DFT results

amorphous InGaZnO₄ with a low mass density of 5.53 g cm⁻³, O atom (bonded to 1 In, 1 Ga and 1 Zn; to 2 In, 1 Ga and 1 Zn without the defect; 2.94 Å from the defect) at an O vacancy holding two H (charge +2; as one H on metal and a hydroxyl; the missing O was bonded to 1 In and 2 Ga; nearest metals Ga at 1.7 Å, In at 2.2 Å, Ga at 2.5 Å, Zn at 3.0 Å and Ga at 3.5 Å) by r2SCAN (remark: such values missed their lab check; a learned potential made the glass) -> C_Q (e²qQ/h) of ¹⁷O 4.16 MHz, EFG asymmetry parameter η 0.33